DFT-PBE predicts that tetragonal ScAsO4 (I-4, tetragonal) has a conduction-band effective mass of 2.14 m₀.

SCAN gives a 2D sheet of GaTe a conduction-band effective mass of 0.27 m₀.

DFT-PBE gives monoclinic AlScGa4N6 (Cm, monoclinic) (-2.4% [001] uniaxial strain) a conduction-band effective mass of 0.21 m₀.

SCAN gives trigonal TiGeSi2O8 (P3m1, trigonal) (remark: doubtful) a conduction-band effective mass of 4.96 m₀.

DFT-PBEsol predicts that orthorhombic SnHfO4 (Pmc21, orthorhombic) (remark: doubtful) has a conduction-band effective mass of 0.58 m₀.

DFT-r2SCAN predicts that orthorhombic Cd4Zn2SeTe5 (Pmm2, orthorhombic) ((010)-plane biaxial strain: +1.6%) has a conduction-band effective mass of 0.09 m₀.

mBJ predicts that tetragonal GeSiO4 (I-4m2, tetragonal) (lattice parameters set to SnSiO4 values) has a conduction-band effective mass of 0.34 m₀.

DFT-PBEsol predicts that BAl2P2As (Imm2) (remark: doubtful) has a conduction-band effective mass of 0.34 m₀.

DFT (LDA) gives WMoTe4 (P-6m2) a conduction-band effective mass of 0.46 m₀.

DFT-PBE predicts that Si2As3PO14 (P1) (+2% biaxial strain in the (001) plane) has a conduction-band effective mass of 0.49 m₀.

DFT (LDA) predicts that ScGaAl2N4 (P-42m) has a conduction-band effective mass of 0.33 m₀.

DFT-PBE gives TiSnPt2S8 (C2/m) a conduction-band effective mass of 0.40 m₀.

DFT (LDA) predicts that monoclinic Cr2Cs4S5 (Cm, monoclinic) (remark: doubtful) has a conduction-band effective mass of 1.92 m₀.

LAK predicts that orthorhombic AlAgSeS (I212121, orthorhombic) has a conduction-band effective mass of 0.23 m₀.

DFT-PBE gives Al2O3 (Pna21) (+1.5% shear strain between [001] and [010]) a conduction-band effective mass of 0.37 m₀.

DFT-r2SCAN gives rhombohedral SnZn2SiO6 (R3, rhombohedral) ((0001)-plane biaxial strain: +1.2%) a conduction-band effective mass of 0.27 m₀.

RPBE gives cubic Cd2RbCsF6 (Fm-3m, cubic) (+1% [111] uniaxial strain) a conduction-band effective mass of 0.43 m₀.

PBE+D3(BJ) predicts that orthorhombic Mo2Se3Te (Pmm2, orthorhombic) ((010)-plane biaxial strain: -2.25%) (remark: doubtful) has a conduction-band effective mass of 0.68 m₀.

DFT-PBEsol gives monoclinic SnGe3Se2S2 (Pm, monoclinic) a conduction-band effective mass of 0.22 m₀.

revTPSS gives monoclinic MgGeN2 (P21/c, monoclinic) ((010)-plane biaxial strain: -1%) a conduction-band effective mass of 0.24 m₀.

DFT (LDA) predicts that a 2D sheet of ScTeCl (+2% uniaxial strain along the shortest lattice vector, other dimensions fixed) has a conduction-band effective mass of 0.89 m₀.

PW91 gives RbLiGe2Cl6 (P4/mmm) (at 3 GPa) a conduction-band effective mass of 0.08 m₀.

DFT-r2SCAN gives trigonal Se (P3121, trigonal) a conduction-band effective mass of 0.28 m₀.

DFT (LDA) predicts that PdP2 (C2/c) (+1% biaxial strain in the (001) plane) (remark: doubtful: the gap is so narrow that the bands may be inverted) has a conduction-band effective mass of 0.18 m₀.

DFT-PBEsol gives Pb2SnTiO6 (P4mm) (remark: doubtful) a conduction-band effective mass of 0.77 m₀.

DFT-PBEsol gives SnSiO4 (Cmmm) (+4.5% shear strain between [001] and [010]) a conduction-band effective mass of 0.27 m₀.

DFT-PBE gives rhombohedral AlScO3 (R3c, rhombohedral) (remark: doubtful) a conduction-band effective mass of 2.74 m₀.

r2SCAN+rVV10 predicts that CdSn5S6 (Pm) (+0.75% biaxial strain in the (010) plane) has a conduction-band effective mass of 0.35 m₀.

DFT-PBE gives orthorhombic Al2Ga2AsP3 (Fmm2, orthorhombic) (-1% [010] uniaxial strain) (remark: doubtful) a conduction-band effective mass of 0.36 m₀.

DFT-PBEsol gives HfGeSi2O8 (Pmmm) a conduction-band effective mass of 0.43 m₀.

GLLB-SC predicts that monoclinic Ga4ScYN6 (Cm, monoclinic) ((001)-plane biaxial strain: +1.2%) has a conduction-band effective mass of 0.38 m₀.

SCAN predicts that ScLuTa2O8 (P2) (remark: doubtful: the cell isn't fully relaxed) has a conduction-band effective mass of 1.71 m₀.